r²SCAN run on CuPt-ordered Ga2SbAs (R3m) finished: D(E) averaged from about 0.4 eV below to about 0.4 eV above EF = 0.025 states/eV per atom
WC run on hexagonal MoTiGe2 (No. 187) finished: D(E) averaged from about 0.4 eV below to about 0.4 eV above EF = 0.625 states/eV per atom
rSCAN run on tetragonal NiCoFe2Be2Si2 (No. 115), 1 + 1 superlattice finished: D(E) averaged from about 0.4 eV below to about 0.4 eV above EF = 0.261 states/eV per atom